Calculated properties

- clean Si(100)-p(2×2) with buckled dimers, band of the antisymmetric C-H stretch of CH3 bonded to N (the lower in wavenumber of 2 such; 2 modes per cell) at the reacting site after the step SiMe3(NMe2) → SiMe3* + NMe2*, in-plane cell area of 1.2 nm²: rev-vdW-DF2 (remark: the product may have lower forms) harmonic wavenumber (intensity-weighted mean) 2906 cm-1
- β-Si3N4 [P63/m], C on Si's site next to C on Si's site, charge +1, Cs symmetry, local vibrational mode: the 3rd highest of 5, in a phonon gap: HSE06 at r2SCAN's lattice (remark: its lab check passed, but had no case like this) harmonic wavenumber 812 cm-1
- hydroxylated m-HfO2(-111) surface (OH coverage: 2.3 nm⁻² terminal, 2.3 nm⁻² bridging), band of the O-H stretch of OH bonded to Hf (one mode per cell) at the reacting site before the step O-H* + SiMe3Cl → O-SiMe3* + HCl, in-plane cell area of 1.3 nm²: r2SCAN+rVV10 (remark: such values missed their lab check in r2SCAN+rVV10) harmonic wavenumber 3809 cm-1, anharmonic wavenumber (Morse estimate) 3623 cm-1, harmonic wavenumber with D in place of H 2772 cm-1
- OH-terminated α-cristobalite SiO2(101) with 4.9 single Si-OH groups per nm², band of the scissor of SiH2 bonded to two O (one mode per cell) at the reacting site after the step O-SiH2I* + H2O → O-SiH2(OH)* + HI (earlier: SiH2I2 binds at O-H and loses I as HI), in-plane cell area of 1.6 nm²: DFT (PBEsol) (remark: such values missed their lab check in r2SCAN+rVV10; the product may have lower forms) harmonic wavenumber 931 cm-1
- amorphous Al2O3 slab bearing 7.2 OH per square nanometer of surface, band of the bend of OH bonded to two Al (the highest in wavenumber of 6 such; one mode per cell), in-plane cell area of 1.1 nm²: rev-vdW-DF2 (remark: such values missed their lab check in r2SCAN+rVV10; one small patch, and a learned potential made the glass) harmonic wavenumber 1094 cm-1